Calculated properties

1. BaSi2 (P6/mmm), Li substituting for Si, 1 in 24: PET-OMat-S (machine-learned potential) substitutional energy -0.6 eV
2. Ba5Ag3 (Fmmm), In substituting for Ag (10-fold site), 1 in 12: PBEsol substitutional energy -0.7 eV